Computed values

GaAlAsP in R3m, temperature: 300, grain: 20 / HSE06 / component of the lattice thermal conductivity tensor along c at 300 K (DFT-HSE06, BTE) 40.05 W/m·K
MgCN2 in R-3m, temperature: 300 / HSE06 / component of the lattice thermal conductivity tensor along c at 300 K (DFT-HSE06, BTE) 26.23 W/m·K
CdZnSn$_2$As$_4$ in I$\bar{4}$, temperature: 300 / HSE06+D3 / component of the lattice thermal conductivity tensor along c at 300 K (DFT-HSE06, BTE) 11.15 W/m·K
Mg$_3$ZnTe$_4$ in I$\bar{4}$2m, temperature: 300, grain: 20 / HSE06 / component of the lattice thermal conductivity tensor along c at 300 K (DFT-HSE06, BTE) 12.01 W/m·K
AgCdGaTe$_3$ in Cm, temperature: 300 / HSE06 / component of the lattice thermal conductivity tensor along c at 300 K (DFT-HSE06, BTE) 2.18 W/m·K
MgCdSi$_2$P$_4$ in I$\bar{4}$, temperature: 300 / HSE06 / component of the lattice thermal conductivity tensor along c at 300 K (DFT-HSE06, BTE) 13.07 W/m·K
SrGa$_4$O$_7$ in C2/c, temperature: 300 / HSE06 / component of the lattice thermal conductivity tensor along c at 300 K (DFT-HSE06, BTE) 6.90 W/m·K
CaGa$_2$Te$_4$ in Cccm, temperature: 300 / HSE06 / component of the lattice thermal conductivity tensor along c at 300 K (DFT-HSE06, BTE) 0.74 W/m·K
FeAs$_4$ in P2$_1$/c, temperature: 300 / HSE06 / component of the lattice thermal conductivity tensor along c at 300 K (DFT-HSE06, BTE) 14.45 W/m·K
Ag$_2$HgGeS$_4$ in Pc, temperature: 300 / HSE06 / component of the lattice thermal conductivity tensor along c at 300 K (DFT-HSE06, BTE) 0.53 W/m·K
ZnAlON in Pmc2$_1$, temperature: 300 / HSE06 / component of the lattice thermal conductivity tensor along c at 300 K (DFT-HSE06, BTE) 26.74 W/m·K
Sc$_3$GaO$_6$ in R$\bar{3}$, temperature: 300 / HSE06 / component of the lattice thermal conductivity tensor along c at 300 K (DFT-HSE06, BTE) 11.71 W/m·K
Mg$_2$GeO$_4$ (magnesium orthogermanate) in Imma, temperature: 300 / HSE06 / component of the lattice thermal conductivity tensor along c at 300 K (DFT-HSE06, BTE) 17.38 W/m·K
Mg2Zn3SeS4 in I-4m2, temperature: 300 / HSE06 / component of the lattice thermal conductivity tensor along c at 300 K (DFT-HSE06, BTE) 8.97 W/m·K
calcium metagermanate perovskite in Pnma, temperature: 300 / HSE06 / component of the lattice thermal conductivity tensor along c at 300 K (DFT-HSE06, BTE) 9.44 W/m·K
Sr6CdZr(BO3)6 in R-3, temperature: 300 / HSE06 / component of the lattice thermal conductivity tensor along c at 300 K (DFT-HSE06, BTE) 1.19 W/m·K
hexagonal perovskite Ba$_5$Nb$_4$O$_{15}$, temperature: 300 / HSE06 / component of the lattice thermal conductivity tensor along c at 300 K (DFT-HSE06, BTE) 1.55 W/m·K
HgZnSeS in R3m, temperature: 300 / HSE06 / component of the lattice thermal conductivity tensor along c at 300 K (DFT-HSE06, BTE) 1.34 W/m·K
CaCd$_4$Te$_5$ in I$\bar{4}$m2, temperature: 300 / HSE06 / component of the lattice thermal conductivity tensor along c at 300 K (DFT-HSE06, BTE) 1.41 W/m·K
ZnAlSbTe in R3m, temperature: 300 / HSE06+D3 / component of the lattice thermal conductivity tensor along c at 300 K (DFT-HSE06, BTE) 16.91 W/m·K
Mg$_4$HgS$_5$ in Cmc2$_1$, temperature: 300 / HSE06 / component of the lattice thermal conductivity tensor along c at 300 K (DFT-HSE06, BTE) 6.19 W/m·K
CdInPSe in Pmn21, temperature: 300 / HSE06 / component of the lattice thermal conductivity tensor along c at 300 K (DFT-HSE06, BTE) 9.22 W/m·K
MgZrN2 in R-3m, temperature: 300 / HSE06 / component of the lattice thermal conductivity tensor along c at 300 K (DFT-HSE06, BTE) 10.97 W/m·K / relative increase in HSE06 κ$_{ph}$ at T = 300 K with all elements monoisotopic 3.47 %
RbAlF$_4$ (rubidium tetrafluoroaluminate) in Pmmn, temperature: 300 / HSE06 / component of the lattice thermal conductivity tensor along c at 300 K (DFT-HSE06, BTE) 0.82 W/m·K
ScSe$_2$ in C2/m, temperature: 300 / HSE06 / component of the lattice thermal conductivity tensor along c at 300 K (DFT-HSE06, BTE) 6.78 W/m·K
B$_6$P (boron subphosphide) in R$\bar{3}$m, temperature: 300 / HSE06 / component of the lattice thermal conductivity tensor along c at 300 K (DFT-HSE06, BTE) 205.93 W/m·K; vs observed: thermal conductivity = 0.38 W/(cm K), or 38 W/(m K) (rhombohedral)
Nd$_2$GeO$_5$ in P2$_1$/c, temperature: 300 / HSE06 / component of the lattice thermal conductivity tensor along c at 300 K (DFT-HSE06, BTE) 1.95 W/m·K
AsS$_2$ in C2, temperature: 300 / HSE06+D3 / component of the lattice thermal conductivity tensor along c at 300 K (DFT-HSE06, BTE) 1.30 W/m·K
La3GaO6 in Cmc21, temperature: 300 / HSE06 / component of the lattice thermal conductivity tensor along c at 300 K (DFT-HSE06, BTE) 3.55 W/m·K
LiAsO$_3$ (lithium metaarsenate) in C2/c, temperature: 300 / HSE06 / component of the lattice thermal conductivity tensor along c at 300 K (DFT-HSE06, BTE) 6.32 W/m·K
SrZn$_2$O$_3$ in Cmc2$_1$, temperature: 300, grain: 20 / HSE06 / component of the lattice thermal conductivity tensor along c at 300 K (DFT-HSE06, BTE) 6.51 W/m·K
MgGa$_2$SiN$_4$ in Pmn2$_1$, temperature: 300 / HSE06 / component of the lattice thermal conductivity tensor along c at 300 K (DFT-HSE06, BTE) 78.02 W/m·K